1. Ca₂Ag₂Ga [C2/m]: DFT (r2SCAN) reflectance (λ = 450 nm) 62 %, reflectance (λ = 550 nm) 66 %, reflectance (λ = 633 nm) 65 %, reflectance (λ = 650 nm) 65 %
2. Sr2ZnGa4Ge3 [P-4m2]: DFT (r2SCAN) unscreened Drude ħω_p 5.12 eV, lowest of the three principal unscreened plasma energies 1.24 eV, position of the lowest plasmon resonance 13.29 eV, −ε′/ε″ (633 nm) 0.00, opaque-surface solar absorptance α_sol 37 %, visible light transmittance of a 10 nm film 18 %
3. NaIn2I3 [Immm]: r²SCAN+rVV10 mh* (∥ b) 0.28 m₀, m*h,∥c 0.55 m₀, effective hole mass parallel to a 1.0 m₀
4. Hf₃Pt₄Bi₂Sb₂ [I4̄2m]: DFT (r2SCAN) ab-plane hole mass 0.26 m₀
5. ZrNiSn [P6₃mc]: DFT (r2SCAN) CIE 1976 lightness 76, CIELAB a* 0.00, b* value 4, CIE 1976 a,b chroma 4
6. ZnSO₄ [I4̄]: DFT (r2SCAN) stiffness coefficient c16 -0.9 GPa
7. AgZrO(PO4) [C2/c]: DFT (r2SCAN) stiffness coefficient c46 -0.1 GPa
8. V₂MnIr₃ [Cmmm]: DFT (r2SCAN) DOS at EF with SOC 0.61 per eV per atom, cohesive energy with SOC 5.82 eV/atom